| Formula | Space group | Case | Functional | Remark | Result |
|---|---|---|---|---|---|
| orthorhombic YNi4Ge | No. 65 | - | r2SCAN | - | DOS within ~0.4 eV of EF 0.648 states/eV per atom; highest Γ-point phonon frequency of the simulation cell 311.7 1/cm |
| trigonal Cd2HgSSe2 | No. 156 | - | PBEsol+D3(BJ) | - | compression modulus 59 GPa |
| tetragonal InAl3As4 | No. 121 | keeping the InAl3P4 lattice | M08-HX | - | calculated minimum vertical band gap 3.931 eV |
| monoclinic CsK2RbAu2P2 | No. 6 | (001) in-plane biaxial strain of +2% | HSE06 | - | calculated minimum vertical band gap 1.522 eV; ΔE vs. the undeformed cell 1.339 meV/atom; direction-averaged in-plane stress σip (positive for tension) 0.329 GPa |
| Mo3Rh2Co | P-6m2 | - | PET-OMat-S (machine-learned potential) | without LO-TO splitting | highest optical phonon frequency at Γ 240 1/cm |
| tetragonal LaY2In3 | No. 123 | - | vdW-DF3-opt1 | - | E_form -0.6 eV atom⁻¹ |
| cubic LiMgPtSn | No. 216 | - | PBEsol | - | DOS within ~0.2 eV of EF 0.270 states/eV per atom; mean carrier speed at the Fermi energy 9.734 10⁵ m/s; direction-averaged ωp 6.545 eV; product of resistivity and electron mean free path, averaged over directions 11.69 10⁻¹⁶ Ω m² |
| tetragonal Hf2Al | No. 139 | - | HSE06 | - | compression modulus 118 GPa |
| orthorhombic Ga2Al2PAs3 | No. 42 | (001) in-plane biaxial strain of -0.75% | r²SCAN+D4 | without LO-TO splitting | highest optical phonon frequency at Γ 426 1/cm |
| Tl2MoO2S2 | C2/c | - | HSE12s | - | compression modulus 10 GPa |
| Ti3Mo2Cu | P4/mmm | - | LDA | - | DOS within ~0.2 eV of EF 1.065 states/eV per atom |
| orthorhombic ScSi | No. 62 | - | PBEsol | - | DOS within ~0.2 eV of EF 0.498 states/eV per atom |